Simulation summary

Formula; System; Theory; Remark; Energy relative to AbbA BcA stacking [meV per unit cell]
a bilayer of ZrSSe (Se-Zr-S from the bottom) on GaSe in AbbA AbC stacking; sites lettered from the bottom, anions in capitals, strained to a common lattice; HSE06-D3(BJ) on r²SCAN+rVV10 geometries; "not checked against measurements; sensitive to the layer spacing, which this method didn't relax"; 117.04